formula & symmetry & method & result \\
\hline
Ba7 O21 Ta4 Ti2 & R-3m & r2SCAN meta-GGA & rms thermal displacement of Ba atoms parallel to c at 298 K 0.079 Å; 298 K rms displacement ⟨u_⊥c²⟩^(1/2) of barium atoms 0.079 Å; rms thermal displacement of Ti atoms parallel to c at 298 K 0.061 Å; 298 K rms displacement ⟨u_⊥c²⟩^(1/2) of titanium atoms 0.065 Å; rms thermal displacement of Ta atoms parallel to c at 298 K 0.058 Å; 298 K rms displacement ⟨u_⊥c²⟩^(1/2) of tantalum atoms 0.061 Å \\
C2 Ta1 Zr1 & R-3m & r2SCAN meta-GGA & superconducting gap Δ 0.64 meV; relative width of the superconducting gap distribution 31 %; London magnetic penetration depth 40 nm; coherence length 170 nm; phonon-enhanced Sommerfeld coefficient 4.0 mJ/(K² mol of formula units); density of states at the Fermi level for both spins 0.27 per eV per atom \\